DFT results

r2SCAN meta-GGA run on CuAlSTe (space group Cc) finished: d_min(Te–first shell) = 2.587 Å, longest center-to-vertex distance in the Te coordination polyhedron = 2.616 Å
r2SCAN meta-GGA run on Cu2CdGeSeTe3 (space group Cm) finished: d_min(Te–first shell) = 2.564 Å, longest center-to-vertex distance in the Te coordination polyhedron = 2.849 Å
HSE06 hybrid DFT run on Pb6S3SeTe2 (space group C2/m) finished: d_min(Te–first shell) = 3.192 Å, longest center-to-vertex distance in the Te coordination polyhedron = 3.227 Å
r²SCAN+D3(BJ) run on monoclinic GaTe finished: d_min(Te–first shell) = 2.642 Å, longest center-to-vertex distance in the Te coordination polyhedron = 2.687 Å
HSE06 hybrid DFT run on TeSe3O (space group P1), +2% biaxial (010) strain at constant perpendicular cell length (remark: doubtful: two programs disagree under PBEsol) finished: d_min(Te–first shell) = 1.820 Å, longest center-to-vertex distance in the Te coordination polyhedron = 2.656 Å
r²SCAN+D3(BJ) run on HfTeSe (space group C2/m) finished: d_min(Te–first shell) = 2.888 Å, longest center-to-vertex distance in the Te coordination polyhedron = 2.890 Å
r2SCAN meta-GGA run on CdZn2Te3 (space group Cc) finished: d_min(Te–first shell) = 2.641 Å, longest center-to-vertex distance in the Te coordination polyhedron = 2.829 Å
HSE06 hybrid DFT run on Zn4SSeTe2 (space group Cm) finished: d_min(Te–first shell) = 2.590 Å, longest center-to-vertex distance in the Te coordination polyhedron = 2.663 Å
HSE06 hybrid DFT run on Na2CaHfTe4 (space group P2/m) finished: d_min(Te–first shell) = 2.890 Å, longest center-to-vertex distance in the Te coordination polyhedron = 3.361 Å
HSE06 hybrid DFT run on CdZn3S3Te (space group Cm) finished: d_min(Te–first shell) = 2.577 Å, longest center-to-vertex distance in the Te coordination polyhedron = 2.713 Å
r²SCAN+D3(BJ) run on BiSbSTe2 (space group Cm) finished: d_min(Te–first shell) = 2.920 Å, longest center-to-vertex distance in the Te coordination polyhedron = 3.183 Å
r2SCAN meta-GGA run on Ag3NbS2TeSe (space group Cm) finished: d_min(Te–first shell) = 2.737 Å, longest center-to-vertex distance in the Te coordination polyhedron = 2.754 Å